First-principles data

cubic Mo-Sn compound MoSn (space group P213) | WC (remark: doubtful: it includes the strain energy of another functional's geometry) | formation enthalpy: 0.2 eV/atom